Within DFT-PBEsol, the V₇Fe₆(101̄1) surface (R3̄m) (4.0 Å film) (remark: doubtful) is found to have a magnetic moment of 1.03 μB/atom. Within BEEF-vdW, TiCoNi₆ (P4/mmm) is found to have a magnetic moment of 0.44 μB/atom. Within DFT (LDA), an ultrathin sheet of α-TiCl₃ (1 layer) is found to have a magnetic moment of 0.25 μB/atom. Within DFT-PBEsol, the BaIrPtO₆(112̄0) surface (P312) (7.9 Å film) is found to have a magnetic moment of 0.04 μB/atom. the Fe₃PtNi₂(110) surface (P4/mmm) (5.5 Å film) was studied in DFT (r2SCAN), where its magnetic moment equals 1.90 μB/atom. the FeCo₄(0001) surface (P3̄m1) (20.2 Å film) was studied in DFT-PBEsol, where its magnetic moment equals 1.70 μB/atom. the Ni₇Cu₂(112̄0) surface (P3̄1m) (6.4 Å film) was studied in hybrid DFT (HSE06) (remark: doubtful: the cells may be in different spin or electronic states, so their differences needn't come from the stated change), where its magnetic moment equals 0.69 μB/atom. Within WC, Rb2MnI6 (Fm-3m) is found to have a magnetic moment of 0.34 μB/atom. MnAgIn₂Se₂S₂ (Fmm2) was studied in AM05, where its magnetic moment equals 0.53 μB/atom. Within DFT (r2SCAN), the PbMn₂Cl₆(101̄1) surface (P3̄1m) (12.4 Å film) is found to have a magnetic moment of 1.11 μB/atom. La₂FeAlO₆ (I4/m) was studied in DFT-PBEsol (remark: not the ground state), where its magnetic moment equals 0.50 μB/atom. Within DFT (LDA), the CrRu₂(001) surface (C2/m) (6.0 Å film) (remark: doubtful) is found to have a magnetic moment of 0.34 μB/atom.